First-principles data

Within rMGGAC, V3PtS7Te in R3m is found to have a magnetization M of 0.30 μ_B/atom.
Within r²SCAN+rVV10, Fe_Si (site 1 of 3) in SiO2 in C2/m (1-in-12 replacement) is found to have a computed E_gap (HOMO-LUMO) of 0.754 eV.
Within DFT-LDA, the (11-20) surface of TiCoSi4 in R-3m (5.4 Å film) is found to have a work function φ of 4.65 eV.
Within HSE03, the (110) surface plane of α-ZrSi (slab thickness = 5.0 Å) is found to have an average DOS within approximately ±0.2 eV of the Fermi level of 0.355 states/eV per atom.